First-principles data

| Compound | Functional | Remark | Minimum bond length from adsorbed-species boron to surface molybdenum [Å] | Minimum bond length from adsorbed-species oxygen to surface molybdenum [Å] | Minimum bond length from adsorbed-species carbon to surface molybdenum [Å] | B-O bond length of the adsorbed species [Å] | Maximum O–C bond distance in the adsorbate [Å] | Largest C-C bond length inside the adsorbate [Å] |
|---|---|---|---|---|---|---|---|---|
| BOC(CH3)(CHC(CH3)(O)) surface species on Mo(321) | rev-vdW-DF2 | some starts fell apart, so it may be short-lived | 2.23 | 2.09 | 2.27 | 1.44 | 1.46 | 1.50 |